DFT results

V$_3$Sc$_2$K$_3$O$_{12}$ (Ia-3d); r²SCAN; energy of formation -2.90 eV per atom
ZrVO$_7$P (R-3); r²SCAN; energy of formation -2.87 eV per atom
SnPb$_3$SiS$_7$ (P6$_3$); r²SCAN; energy of formation -0.65 eV per atom
Rb2CaBiI (P4/nmm); rev-vdW-DF2; energy of formation -1.04 eV per atom
InC2N3 (Ama2); optB86b-vdW; energy of formation 0.29 eV per atom
Au$_2$HgI$_4$ (C222); r²SCAN+rVV10; energy of formation -0.15 eV per atom
Ag2SO4 (Ccce); r²SCAN+D4; energy of formation -0.91 eV per atom [lab value: Ag2SO4 (orthorhombic, Fddd): formation enthalpy -1.06 eV/atom (298 K)]
MgCN2 (R-3m); r²SCAN; energy of formation -0.75 eV per atom [lab value: formation enthalpy -61 kcal/mol, or -0.661 eV/atom (298 K)]
SnCoF$_6$ (R-3); r²SCAN+U; energy of formation -2.61 eV per atom
zinc blende HgS; r²SCAN; energy of formation -0.21 eV per atom [lab value: formation enthalpy -53.6 kJ/mol (metacinnabar, 298 K)]
Nb2CO7 (Amm2); r²SCAN; energy of formation -2.33 eV per atom
MoZrP (P-62m), treated as non-magnetic; r²SCAN; energy of formation -1.07 eV per atom
FeScC$_2$ (P4/nmm); r²SCAN; energy of formation -0.29 eV per atom
Cd$_2$SrRb$_2$O$_4$ (C2/m); r²SCAN; energy of formation -1.64 eV per atom
TlSbS$_2$ (Cm); r²SCAN; energy of formation -0.37 eV per atom
AuSe$_2$ (P-3m1); r²SCAN+rVV10; energy of formation 0.02 eV per atom
Cd(NO₃)Cl (Pc, #7); r²SCAN+rVV10; energy of formation -0.79 eV per atom
Ag$_7$Tc$_2$Ti$_3$ (P4/mmm); GGA-PBEsol; energy of formation -0.18 eV per atom
AgKCl$_2$ (Pmn2$_1$); r²SCAN+rVV10; energy of formation -1.45 eV per atom
WKRbO$_4$ (C2/m); r²SCAN; energy of formation -2.37 eV per atom
NbTlO$_3$ (P4mm); r²SCAN+rVV10; energy of formation -2.31 eV per atom
Al$_4$PaTh (F-43m); r²SCAN; energy of formation -0.35 eV per atom
ZnAgBaNa (R3m); r²SCAN; energy of formation -0.09 eV per atom
3R-GaSe; vdW-DF-cx; energy of formation -0.55 eV per atom [lab value: GaSe (phase not stated): formation enthalpy -146.4 kJ/mol (298 K)]
NbAgK$_2$O$_4$ (Amm2); r²SCAN; energy of formation -2.05 eV per atom
CuTeS (P2$_1$3); r²SCAN; energy of formation -0.05 eV per atom
ZnCuYP$_2$ (P3m1); r²SCAN; energy of formation -0.91 eV per atom
HfCaO$_3$ (Ima2); HSE; energy of formation -3.40 eV per atom [lab value: HfCaO3 (Pnma): formation enthalpy -433 kcal/mol (298 K)]
SnClF (P2$_1$/m); rev-vdW-DF2; energy of formation -1.77 eV per atom
Mo$_7$Sc (Im-3m); GGA-PBEsol; energy of formation 0.04 eV per atom
Na2CdSnO4 (Pmn21); r²SCAN+rVV10; energy of formation -1.64 eV per atom
AlMo$_2$TiC$_2$ MAX phase; GGA-PBEsol; energy of formation -0.53 eV per atom